Calculated properties

DD-PBE0 gives interstitial hydrogen in amorphous indium zinc oxide (In:Zn = 2:1) (realization no. 5 of the 168-atom cell) (remark: a learned potential made the glass; the activation energy is too high, to judge by measurements) a percolation barrier for migration, referenced to the deepest site, charge +1 of 1.38 eV. transition-state theory on r2SCAN+rVV10 predicts that tricarbonyl(trimethylenemethane)ruthenium adsorbed on a full inhibitor layer of butanethiol (bound by BuSH → C4H9* + S* + ½ H2; 2.7 per nm²) on clean W(110) surface (at a gas pressure of 10 Pa, in a 1.48 nm² simulation cell) (remark: not checked against measurements; with estimated vibrations) has a lg θ<sub>eq</sub> for molecular adsorption at 250 °C, with no reactions considered of -8.7.